Computed values

| Crystal | System | Theory | Remark | log10 of the net rate per site in s⁻¹ at 150 °C, ignoring competing reactions | log10 of the net rate per site in s⁻¹ at 250 °C, ignoring competing reactions | log10 of the net rate per site in s⁻¹ at 350 °C, ignoring competing reactions |
|---|---|---|---|---|---|---|
| methylated amorphous SiO2 (a model of SiOCH), with 2.8 Si-CH3 and 1.4 OH per nm² | reaction [C4H11O3Si]* + Ru(tmm)(CO)3 → [C4H11O3Si]Ru(tmm)(CO)2* + CO (Ru(tmm)(CO)3 = tricarbonyl(trimethylenemethane)ruthenium) at a full inhibitor layer of butyltrihydroxysilane (bound by Si(nBu)(OH)3 → SiC4H11O3* + H*; 2.8 per nm²), 1.45 nm² cell, gas at 10 Pa | transition-state theory on ωB97M-V//r²SCAN+rVV10 | not checked against measurements; an unconfirmed saddle; one patch of a glass that a learned potential made; the slab may have a lower form; with estimated vibrations | -14.6 | -11.9 | -10.1 |